Simulation summary

Q: What does scalar-relativistic CCSD(T) give for an isolated system of one neutral phosphorus atom and one neutral chromium atom (collision: head-on, energy: CM frame, electronic state: lowest found) (remark: not checked against measurements; less sure, as one determinant describes the pair poorly)?
A: The internuclear separation at closest approach for E = 30 eV is 1.164 Å.

Task: estimate the scalar-relativistic Hartree-Fock result for an isolated system of one neutral beryllium atom and one neutral lutetium atom (collision: head-on, energy: CM frame, electronic state: lowest found) (remark: not checked against measurements).
Answer: internuclear separation at closest approach for E = 1000 eV 0.3813 Å and internuclear separation at closest approach for E = 3000 eV 0.244 Å